{"formula": "Hg2MgSTe2", "sg": "P3m1, no. 156", "case": "(11-20)-oriented surface, 8.9 Å thick", "xc": "GGA-PBEsol", "conduction band minimum below the vacuum level [eV]": 4.3}
{"formula": "beryllium tin phosphide (BeSnP2)", "case": "(110)-cut slab, thickness ≈ 10 Å, indices referred to the ordered cell", "xc": "HSE06@PBE", "conduction band minimum below the vacuum level [eV]": 4.6}
{"formula": "rutile TiO2", "case": "(110)-oriented surface, 9.7 Å thick", "experiment": "TiO2 (rutile, P42/mnm): electron affinity 4 eV (single crystal, derived from Au barrier height, assuming effective mass 9 m0, Au Schottky barrier)", "xc": "PBE+U", "conduction band minimum below the vacuum level [eV]": 5.4}
{"formula": "SiO2", "sg": "Pna2_1, no. 33", "case": "(100)-oriented surface, 5.1 Å thick", "experiment": "SiO2 (amorphous): electron affinity 0.9 eV (300 K, approximate)", "xc": "DFT-LDA", "conduction band minimum below the vacuum level [eV]": 2.9}
{"formula": "Ge", "sg": "Ia-3, no. 206", "case": "(110)-oriented surface, hydrogen-terminated film, 5.0 Å thick", "xc": "PW91", "conduction band minimum below the vacuum level [eV]": 3.5}
{"formula": "Ga3PAs2", "sg": "P6_3mc, no. 186", "case": "(10-10)-oriented surface, 10.2 Å thick", "xc": "GGA-PBEsol", "conduction band minimum below the vacuum level [eV]": 4.0}
{"formula": "Tl3AsSe3", "sg": "R3m, no. 160", "case": "(11-20)-oriented surface, 9.8 Å thick", "xc": "WC", "conduction band minimum below the vacuum level [eV]": 3.5}
{"formula": "CsCl-type KI", "case": "(110)-oriented surface, 15.4 Å thick", "experiment": "KI (Fm-3m): electron affinity 1.1 eV", "xc": "PBE+SOC", "conduction band minimum below the vacuum level [eV]": 1.6}
{"formula": "AlGaAsSb", "sg": "R3m, no. 160", "case": "(11-20)-oriented surface, 8.3 Å thick", "xc": "r²SCAN", "conduction band minimum below the vacuum level [eV]": 4.1}
{"formula": "magnesium cadmium zinc oxide (MgCdZn2O4)", "sg": "P3m1, no. 156", "case": "(11-20)-oriented surface, 6.7 Å thick", "xc": "GGA-PBE", "conduction band minimum below the vacuum level [eV]": 4.4}
{"formula": "Si2CGe", "sg": "Cm, no. 8", "case": "(010)-oriented surface, 3.4 Å thick", "xc": "GGA-PBE", "conduction band minimum below the vacuum level [eV]": 4.0}
{"formula": "WSSe", "sg": "R3m, no. 160", "case": "nanosheet, 3L", "xc": "PBE+D3(BJ)", "remark": "doubtful", "conduction band minimum below the vacuum level [eV]": 3.3}
{"formula": "MgSiO3", "case": "(100) film, about 10 Å thick (on the ordered crystal's own axes)", "xc": "HSE06@PBE", "conduction band minimum below the vacuum level [eV]": 2.9}
{"formula": "A-type Y2O3", "case": "(0001)-oriented surface, 11.6 Å thick", "experiment": "Y2O3 (Ia-3): electron affinity 1.84 eV", "xc": "MS2", "conduction band minimum below the vacuum level [eV]": 2.0}
{"formula": "In4NAs3", "sg": "R3m, no. 160", "case": "(11-20)-oriented surface, 8.1 Å thick", "xc": "r²SCAN", "conduction band minimum below the vacuum level [eV]": 4.4}
{"formula": "MgSr2B2O6", "sg": "C2/m, no. 12", "case": "(100)-oriented surface, 3.9 Å thick", "xc": "RPBE", "conduction band minimum below the vacuum level [eV]": 0.5}